1. w-AlN, substitutional bromine on the nitrogen site, charge +2: PBEsol on-site spring constant k_min of bromine in the most compliant direction 11.5 eV/Å², middle eigenvalue of the on-site force-constant matrix of Br 12.9 eV/Å², Br self-force constant along the stiffest principal axis 12.9 eV/Å²
2. zinc-blende GaAs [F-43m, No. 216], substitutional bromine on the arsenic site, charge +2: PBEsol isotropic on-site force constant of Br 2.6 eV/Å²